Simulation summary

compound, space group, system, functional, remark, result
ScInAlN3, P3m1, "neutral Sc vacancy, 24-atom cell", DFT (PBE), "doubtful: the moment doesn't fit the electron count, so bands are partly filled on this k-mesh", net spin moment of the cell 2.261 μB; largest spin moment on one atom 0.446 μB
cubic Mg2OsH6, Fm-3m, "Sc at the Mg position (Sc(Mg)), 1/16 substitution", DFT (r2SCAN), "doubtful: the moment doesn't fit the electron count, so bands are partly filled on this k-mesh", net spin moment of the cell 0.777 μB; largest spin moment on one atom 0.219 μB
K2Se, I4/mmm, "neutral K vacancy, under +1.5% of biaxial strain in the (001) plane, 24-atom cell", mBJ, -, net spin moment of the cell 1 μB; largest spin moment on one atom 0.161 μB
orthorhombic ordered Si0.5Ge0.5O2, Pnc2, "neutral missing Si atom (v(Si)), 24-atom simulation cell", DFT (PBEsol), -, net spin moment of the cell 4 μB; largest spin moment on one atom 0.417 μB
tetragonal Hf3N4, I41/amd, "In at the Hf position (In(Hf)) (4-fold site), 1/12 substitution", DFT (PBE), "doubtful: the moment doesn't fit the electron count, so bands are partly filled on this k-mesh", net spin moment of the cell 0.667 μB; largest spin moment on one atom 0.045 μB
cubic Co3O4, Fd-3m, "C at the O position (C(O)), C doping level: 6.25%", DFT (PBE), "doubtful: the cells may be in different spin or electronic states, so their differences needn't come from the stated change", net spin moment of the cell 11.98 μB; largest spin moment on one atom 2.390 μB
rhombohedral Sc4Y2O9, R3, "neutral missing Sc atom (v(Sc)) (5-fold site), 60-atom simulation cell", DFT (PBEsol), -, net spin moment of the cell 1 μB; largest spin moment on one atom 0.344 μB
monoclinic ordered Hf0.5Ti0.5O2, C2/m, "Bi at the Ti position (Bi(Ti)), Bi doping level: 16.7%", DFT (PBEsol), -, net spin moment of the cell 1 μB; largest spin moment on one atom 0.194 μB
trigonal BeCd3S2Se2, P3m1, "neutral missing Cd atom (v(Cd)) (next to 4 Se), 32-atom simulation cell", DFT (PBEsol), doubtful, net spin moment of the cell 0.237 μB; largest spin moment on one atom 0.096 μB
rhombohedral ordered In0.5Al1.5O3, R3, "Pb at the In position (Pb(In)), 1/4 substitution", DFT (LDA), -, net spin moment of the cell 0.926 μB; largest spin moment on one atom 0.139 μB
alpha-Si3N4, P31c, "neutral N vacancy (site 1 of 4), 28-atom cell", DFT (PBEsol), -, net spin moment of the cell 1 μB; largest spin moment on one atom 0.089 μB
WVSe2Te2, P-6m2, "I substituting for Te, 1 in 8", hybrid DFT (HSE06), -, net spin moment of the cell 5.441 μB; largest spin moment on one atom 1.800 μB
trigonal ordered In0.25Al0.75N, P3m1, "neutral missing N atom (v(N)) (site 3 of 4), 32-atom simulation cell", DFT (r2SCAN), doubtful, net spin moment of the cell 0.500 μB; largest spin moment on one atom 0.015 μB
thortveitite-type In2Si2O7, -, "neutral missing Si atom (v(Si)), 33-atom simulation cell", DFT (PBE), -, net spin moment of the cell 4 μB; largest spin moment on one atom 0.821 μB
trigonal Cd3SSeTe, P3m1, "P at the Te position (P(Te)), 1/4 substitution", DFT (PBEsol), "doubtful: the moment doesn't fit the electron count, so bands are partly filled on this k-mesh", net spin moment of the cell 0.555 μB; largest spin moment on one atom 0.085 μB
Cd2Zn2S3Se, P3m1, "Li substituting for Cd (next to 1 S and 3 Se), 1 in 8", PBE+D3, "doubtful: the moment doesn't fit the electron count, so bands are partly filled on this k-mesh", net spin moment of the cell 0.556 μB; largest spin moment on one atom 0.125 μB
cubic Ni20B6Sn3, Fm-3m, "neutral missing Ni atom (v(Ni)) (3-fold site), 29-atom simulation cell", DFT (PBEsol), doubtful, net spin moment of the cell 0.000 μB
SnSiGe2, P3m1, "In substituting for Si (site 3 of 3), 1 in 9", DFT (PBE), doubtful, net spin moment of the cell 0.493 μB; largest spin moment on one atom 0.019 μB
monoclinic ordered MgSn0.5Si0.5N2, Pc, "neutral missing N atom (v(N)) (site 1 of 4), 32-atom simulation cell", DFT (PBEsol), -, net spin moment of the cell 1 μB; largest spin moment on one atom 0.056 μB
orthorhombic ordered PbZr0.5Ti0.5O3, Pmm2, "P at the O position (P(O)) (next to 2 Zr), P doping level: 8.33%", PBEsol0, doubtful, net spin moment of the cell 1 μB
trigonal ordered W0.25Mo0.75S1.5Se0.5, P3m1, "Sb at the Se position (Sb(Se)) (next to 3 W), 1/6 substitution", DFT (PBE), "doubtful: the moment doesn't fit the electron count, so bands are partly filled on this k-mesh", net spin moment of the cell 0.851 μB; largest spin moment on one atom 0.265 μB
trigonal ordered Sn0.375Si0.125Ge0.5, P3m1, "Sb at the Ge position (Sb(Ge)) (next to 1 Ge and 3 Si), Sb doping level: 6.25%", PBE0, doubtful, net spin moment of the cell 0.000 μB; largest spin moment on one atom 0.000 μB
cubic ordered CdSe0.75S0.25, P-43m, "neutral missing Cd atom (v(Cd)), 32-atom simulation cell", DFT (PBEsol), "doubtful: the moment doesn't fit the electron count, so bands are partly filled on this k-mesh", net spin moment of the cell 0.806 μB; largest spin moment on one atom 0.073 μB
monoclinic Na3Li3CdBr8, C2/m, "neutral missing Li atom (v(Li)) (site 2 of 2), 30-atom simulation cell", PBEsol+D3(BJ), -, net spin moment of the cell 0.999 μB; largest spin moment on one atom 0.118 μB